the aqueous equilibrium [Al(H2O)6]³⁺ + C6H6NO6³⁻ ⇌ [Al(C6H6NO6)(H2O)2] + 4 H2O (ligand, in any protonation state: nitrilotriacetate) was studied in LC-ωPBE-D3(BJ)/SMD//B3LYP-D4 with no outer waters (remark: the same calculation in ωB97M-V/SMD missed its lab check; the method's mean absolute error on like measurements is 8.8 log units), where its log stability constant (log₁₀ K) at 25 °C equals 49.3.
Within ωB97M-V//ωB97X-D3(BJ), the gas-phase dissociative ionization e⁻ + EtCpH → EtCp + H⁺ + 2 e⁻ (parent molecule: 1-ethylcyclopentadiene) is found to have a 0 K thermochemical threshold energy of 16.84 eV.
H2O* → OH* + H* on Cp-precovered Mo(110) (2.3 Cp/nm²) (1.75 nm² cell) was studied in harmonic transition-state theory on r2SCAN+rVV10//rev-vdW-DF2 (remark: the same calculation in rev-vdW-DF2 missed its lab check on clean surfaces' barriers), where its log10 k_fwd (s⁻¹) at 200 °C equals 10.7, its log10 k_fwd (s⁻¹) at 300 °C equals 11.1, its log10 k_fwd (s⁻¹) at 400 °C equals 11.3 and its log10 of the reverse rate constant in s⁻¹ at 300 °C, per site at unit coverages equals -2.6.
CH3CCH3* → CH3CCH2* + H* on Ni/Si-terminated NiSi(111) was studied in harmonic transition-state theory on rev-vdW-DF2 (remark: this method missed its lab check on barriers), where its log10 k_fwd (s⁻¹) at 200 °C equals 5.1, its log10 k_fwd (s⁻¹) at 300 °C equals 6.6, its log10 k_fwd (s⁻¹) at 400 °C equals 7.7 and its log10 of the reverse rate constant in s⁻¹ at 300 °C, per site at unit coverages equals -2.2.
Within RPBE on rescaled r2SCAN geometries, an unsupported 0.79-nm-thick nanosheet with (101) faces, made of TiAl3 (I4/mmm, No. 139) (D022 structure, 9 atomic layers, both faces Al-terminated and cut 0.87 Å above the next Al layer, 300 K, current along [010]) (remark: not checked against measurements) is found to have a Sharvin conductance per unit width with E_F shifted by -0.2 eV of 6.16 G₀/nm, a Sharvin conductance per unit width with E_F shifted by -0.1 eV of 4.75 G₀/nm, a Sharvin conductance per unit width with E_F shifted by +0.1 eV of 3.72 G₀/nm and a Sharvin conductance per unit width with E_F shifted by +0.2 eV of 3.58 G₀/nm.
wurtzite AlN with Mg on 8.33% of the cation sites and Hf on 8.33% of the cation sites ((0001) film at +2% biaxial strain, one quasi-random Al40Mg4Hf4N48 cell, single domain) was studied in r2SCAN+rVV10 (remark: not checked against measurements), where its piezoelectric coefficient e33 equals 2.44 C m⁻², its piezoelectric coefficient e31 equals -0.57 C m⁻², its piezoelectric coefficient e15 equals -0.17 C m⁻² and its e31,f equals -1.71 C m⁻².
the reaction Ni(cyclo[CCHCHCHCH])* → Ni* + cyclo[CCHCHCHCH]* on Si-terminated NiSi2(111) was studied in harmonic transition-state theory on rev-vdW-DF2 (remark: this method missed its lab check on barriers; no saddle was found on the path), where its log10 k_fwd (s⁻¹) at 200 °C equals 6.8, its log10 k_fwd (s⁻¹) at 300 °C equals 8.0, its log10 k_fwd (s⁻¹) at 400 °C equals 8.9 and its log10 of the reverse rate constant in s⁻¹ at 300 °C, per site at unit coverages equals 10.2.
Within r2SCAN+rVV10, a single Li atom adsorbed on a free-standing 1H-MoS2 monolayer containing one substitutional Nb at one Mo site (at the transition state for passing through) is found to have a magnitude of z relative to the sheet midplane of 0.00 Å, a Bader charge on the Li atom of 0.80 e, a m_Hirshfeld(Li) of 0.00 μB, a total magnetic moment of 0 μB, a distance of closest approach between Li and Mo atoms of 2.15 Å and a distance of closest approach between Li and Nb atoms of 2.19 Å.
the aqueous oxidation of the Si-Si bond of Si(BH3⁻)(SiH3)(OH)-SiH3 (a cluster model of silicon with boron) by H2O2 (3 further explicit waters, etchant at 1 mol/L, one-step oxidation) was studied in LC-ωPBE-D3(BJ)/SMD//B3LYP-D4 (remark: this method missed its lab check), where its effective activation Gibbs energy at 25 °C (maximum rise above the lowest preceding minimum, reactants included) equals 155.0 kJ mol⁻¹ and its log10 of the pseudo-first-order Eyring rate constant per bond in s⁻¹ at 25 °C and 1 mol/L etchant equals -14.4.
The reaction Al* + 3 F* + 3 Hhfac(g) → Al vacancy + Al(hfac)3(g) + 3 HF(g) at a top Al atom (originally bonded to 5 F) on (01-12) surface of α-AlF3 at its pentacoordinate site (1.92 nm² cell) was studied in rev-vdW-DF2//r2SCAN+rVV10 (remark: r2SCAN+rVV10 missed its lab check on which materials etch), where its overall reaction energy per atom removed equals 3.54 eV.
Within a collision-limit estimate on PBE0-D3(BJ), the gas-phase reaction SbMe2(iPr) → SbMe2 + iPr (remark: not checked against measurements) is found to have a log10(k∞,max/s⁻¹) at 200 °C of -3.7, a log10(k∞,max/s⁻¹) at 300 °C of 0.4 and a log10(k∞,max/s⁻¹) at 400 °C of 3.2.
Within transition-state theory on ωB97M-V//r2SCAN+rVV10, the reaction [C4H8O]H* + Ru(EtCp)2 → [C4H8O]Ru(EtCp)* + EtCpH (Ru(EtCp)2 = bis(ethylcyclopentadienyl)ruthenium) at a full inhibitor layer of butanal (bound by butanal + H* → C4H9O*; 3.0 per nm²), less one molecule per cell, on hydroxylated monoclinic ZrO2(-111), with 4.5 bridging OH per nm² (1.33 nm² cell, gas at 10 Pa) (remark: not checked against measurements; an unconfirmed saddle; the separated products may be too high; with estimated vibrations) is found to have a log10 of the net turnover frequency in s⁻¹ at 150 °C, neglecting competing reactions of -23.4, a log10 of the net turnover frequency in s⁻¹ at 250 °C, neglecting competing reactions of -18.9 and a log10 of the net turnover frequency in s⁻¹ at 350 °C, neglecting competing reactions of -16.1.
anatase TiO2 co-doped with 1 Zn on Ti and 2 F on O sites per 8 formula units (lowest arrangement found, stress-free, space group P-42m) was studied in HSE06 on r2SCAN+rVV10 geometries (remark: not checked against measurements), where its computed band gap E_g equals 3.61 eV.
Within transition-state theory on r2SCAN+rVV10, Rh/Cu(111) (single adatom, B step, triangular microfacet) (remark: this method missed its lab check on barriers; the adatom is metastable, as it's lower once it enters or rearranges the surface) is found to have a per-path rate constant for hopping along the foot of the step at 25 °C of 120000 s⁻¹, a per-path rate constant for hopping along the foot of the step at 100 °C of 3.4e+06 s⁻¹, a per-path rate constant for hopping along the foot of the step at 250 °C of 1.6e+08 s⁻¹ and a per-path rate constant for hopping along the foot of the step at 400 °C of 1.3e+09 s⁻¹.
Within rev-vdW-DF2 with HSE06 band edges, B on O's site in rhombohedral BaTiO3 (R3m) (with the pure elements as reservoirs) (remark: an unsure finite-size correction; not checked against measurements) is found to have a defect formation energy at mid-gap of 1.14 eV and a most stable charge state with the Fermi level at midgap of 5 e.
The point defect Pb_Al in CuAu-I AlGaAs2 (an ordered alloy) was studied in DD-RSH-CAM (remark: this method missed its lab check on levels), where its emission bandwidth at room temperature for hole capture by a center of charge 0 equals 0.25 eV.
Within scalar-relativistic ωB97M-V, the yttrium–tungsten neutral-atom pair in isolation (lowest electronic state found, head-on collision, by centre-of-mass energy) (remark: not checked against measurements) is found to have a r_min at 300 eV of 0.939 Å, a r_min at 1000 eV of 0.699 Å and a r_min at 3000 eV of 0.516 Å.
Within HSE06, an O vacancy (charge +1; the missing O was bonded to 3 In; nearest metals In at 2.0 Å, In at 2.1 Å, In at 2.5 Å, In at 3.4 Å and In at 3.7 Å) in In2O3 with an amorphous structure (remark: not checked against measurements; a learned potential made the glass) is found to have an energy relative to the average of the states with one more and one fewer electron (positive means this form is never stable) of 0.77 eV.
Within B2GP-PLYP-D3(BJ)//ωB97X-D3(BJ), the gas-phase dissociative ionization e⁻ + Ni(C2Me2)(CO)3 → Ni(CO)3 + MeC≡CMe⁺ + 2 e⁻ (C2Me2: 2-butyne) (remark: not checked against measurements; the double hybrid and the other functionals disagree) is found to have a 0 K thermochemical threshold energy of 10.40 eV.
Within r2SCAN on r2SCAN+rVV10 geometries, the reaction Al-O + HBr → Al-Br + H-O of one molecule with one Al-O bond in amorphous-phase Al2O3 (at one 1.72 Å bond picked for a low product, with the attacked Al bonded to 4 O, and the leaving O to 3 Al at angles of 127° and 148° to the bond) (remark: the same calculation in r2SCAN+rVV10 missed its lab check on reaction energies; a learned potential made the glass; other bonds change too; the search is unsure in glasses with a metal; the molecule falls apart with no barrier; the attacked bond doesn't fully break) is found to have a reaction energy ΔE referenced to the isolated molecule and the bare glass, negative if favorable of 0.12 eV.
the beryllium–carbon neutral-atom pair in isolation (lowest electronic state found, head-on collision, by centre-of-mass energy) was studied in scalar-relativistic MP2 (remark: not checked against measurements), where its r_min at 1000 eV equals 0.1584 Å and its r_min at 3000 eV equals 0.0754 Å.
Within rev-vdW-DF2, Cl loss from SiClF* to give SiF* and Cl* on Si-terminated C49-TiSi2(021) (a axis shortest, b axis longest) (remark: this method missed its lab check) is found to have an energy barrier for the surface reaction from the adsorbed initial state of 0.50 eV.
Within LAK on r2SCAN geometries, a Zn atom (bonded to 4 O at 1.95 to 2.04 Å) (the higher in coupling of 2 such) in amorphous In-Ga-Zn-O (In:Ga:Zn = 5:1:6) (defect-free, quenched sample 4) (remark: such values missed their lab check; a learned potential made the glass) is found to have a ⁶⁷Zn NQCC (C_Q) of 18.8 MHz.
Within RPBE//rev-vdW-DF2, SiBrCl2 adspecies on the Si termination of Mo5Si3(110) (remark: the same calculation in rev-vdW-DF2 missed its lab check) is found to have an E_f (vs. HCl(g), SiH4(g), HBr(g), H2(g)) of -2.24 eV.